* CuAuLi8 (I41/a), +1% biaxial strain in the (001) plane: HSE06 calculated band gap 0.0 eV
* PtN2O2 (R-3m), -2.4% uniaxial strain along [1-100]: HSE06+D3(BJ) calculated band gap 3.3 eV
* Li7Au2 (P-31m): HSE12s calculated band gap 0.0 eV
* Ni2W2Si3Ge (P4mm), +3% shear strain between [100] and [001]: r2SCAN+SOC calculated band gap 0.0 eV
* In2AlN3 (P3m1): HSE06@PBE calculated band gap 1.3 eV
* Ba2CaNAs (P4/mmm): r²SCAN calculated band gap 0.0 eV
* PuCl3, sheet: HSE06 (remark: doubtful) calculated band gap 2.8 eV
* AgSnSb (P3m1), +1% biaxial strain in the (0001) plane, other dimensions held: HSE06 calculated band gap 0.0 eV
* CuMn2NbO6 (R3): HSE06 calculated band gap 1.7 eV
* Ca3Sc2Cr2As2O5 (I4/mmm): PBEsol+DMFT calculated band gap 0.0 eV
* La2MnZnAs2S2 (P-4m2), +1% biaxial strain in the (100) plane, other dimensions held: r²SCAN calculated band gap 0.4 eV
* CuGaC4N4 (P-43m): RS-DDH calculated band gap 6.2 eV
* Ba2HfOS3 (Immm), +1% biaxial strain in the (001) plane: HSE06 calculated band gap 2.7 eV
* ZnSn3O4 (P4mm): HSE06@PBE calculated band gap 1.7 eV
* LaBiIn2O6 (Pmn21): DD-PBE0 calculated band gap 4.2 eV
* CrP (I41md): revTPSS calculated band gap 0.0 eV